DFT results

4H-SiC, carbon-site beryllium, C(k) site, total magnetization 1 μ_B (q = -1) and 0 μ_B (q = -2); r2SCAN (remark: the same atoms are lower as another defect; such values missed their lab check); PL FWHM (0 K, hole capture, initial charge -2) 0.39 eV
monoclinic HfO2, oxygen-site phosphorus, on O bonded to 3 Hf at 2.08 Å on average, magnetization 0 μB per cell at charge +7 and 1 μB per cell at charge +6; HISS (remark: it has rearranged away from the named sites; one charge is never the lowest (negative U); an unsure charge correction; such values missed their lab check); free-to-bound emission linewidth at 0 K (electron capture in charge state +7) 0.42 eV
beta-Si3N4, vacancy–vacancy defect pair (V_N–V_Si), 3-coordinate N site, mean N–Si bond length 1.73 Å, spin-only moments 0 μB (charge -1) and 1 μB (charge -2), charge -1 in a higher-lying local minimum; DD-r2SCAN (remark: a lower electronic state was found; one charge is never the lowest (negative U); such values missed their lab check); free-to-bound emission linewidth at 0 K (electron capture in charge state -1) 0.53 eV
wurtzite GaN (space group P6_3mc), manganese–vacancy defect pair (Mn_Ga–V_Ga), net spin moment: 5 μB for charge 0, 4 μB for charge -1; DD-r2SCAN (remark: the spin is unsure; such values missed their lab check); free-to-bound emission linewidth at 0 K (electron capture in charge state 0) 0.41 eV
wurtzite AlN (space group P6_3mc), aluminum vacancy, net spin moment: 3 μB for charge 0, 2 μB for charge -1; HISS (remark: such values missed their lab check); free-to-bound emission linewidth at 0 K (electron capture in charge state 0) 0.51 eV; PL FWHM (0 K, hole capture, initial charge -1) 0.51 eV
Si-I, nickel substitutional, net spin moment: 1 μB for charge +1, 0 μB for charge 0; DD-r2SCAN (remark: the spin is unsure; a lower electronic state was found; such values missed their lab check); free-to-bound emission linewidth at 0 K (electron capture in charge state +1) 0.10 eV